DFT results

Calculations on a (001) film of LaRuSn (about 10 Å thick (on the ordered crystal's own axes), with Y for the outermost La) with HSE06 hybrid DFT yield an electronic density of states near the Fermi level (within about 0.2 eV) of 0.339 states/eV per atom. With PET-OMAD-S (machine-learned potential), we obtain for Al₄Ga₃InSb₇As in #1 an incompressibility of 49 GPa. With r2SCANh+SOC, we obtain for a zinc substitutional on cadmium (site 1 of 2) in cadmium mercury telluride CdHg₂Te₃ in #6 (substituted fraction x = 1/4) a theoretical max. energy gap near EF of 0.250 eV and a theoretical energy gap between occupied and unoccupied states of 0.250 eV. With r2SCAN+rVV10, we obtain for the (0 1 0) face of nickel tin antimonide NiSnSb in #31 (slab thickness = 10.9 Å) a WF of 4.53 eV. Calculations on the (100) surface of Cs2CuBrCl6 in I4/mmm (11.2 Å film) with SG4 yield a valence band maximum below the vacuum level of 6.40 eV. Calculations on Ga₅N₃Se₂S in #25 with r2SCAN meta-GGA yield a formation energy per atom of -0.51 eV atom⁻¹. With GGA-PBEsol, we obtain for the Ba-La compound BaLa₄ in #139 an electronic density of states near the Fermi level (within about 0.2 eV) of 1.544 states/eV per atom, a Voigt–Reuss–Hill shear modulus of 15.20 GPa, a Young's modulus (Voigt–Reuss–Hill average) of 36.68 GPa, a C11 of 48.47 GPa, a C12 of 0.04 GPa and a C13 of 13.54 GPa. With DFT-LDA, we obtain for a sulfur substitutional on iodine in SrHOI in #186 (substituted fraction x = 1/8) a substitution energy of 2.49 eV.